Calculated properties

monoclinic Sn3STe2 (Cm) by optB88-vdW => average volume per atom 32.3 A^3/atom
tetragonal Y2Ni4AlGe3 (P-4m2), uniaxial [100] strain of -3% by r²SCAN => average volume per atom 15.6 A^3/atom
ZrVN2 (P3m1), +1% biaxial strain in the (0001) plane by MACE-MPA-0 (machine-learned potential) => average volume per atom 10.6 A^3/atom
monoclinic Ga2AlPSe3 (Cm) by PET-MAD-S 1.6 (machine-learned potential) => average volume per atom 23.6 A^3/atom
NbZr2Te3SSe2 (Cm) by HSE06+D3(BJ) => average volume per atom 24.1 A^3/atom
monoclinic Pd3Pt3Si8 (P2/m) by r²SCAN => average volume per atom 15.9 A^3/atom
tetragonal BaCuTe2 (P4/nmm) by PET-MAD-S 1.6 (machine-learned potential) => average volume per atom 30.8 A^3/atom
rhombohedral Ta5Cd2C3 (R-3m) by r²SCAN => average volume per atom 14.7 A^3/atom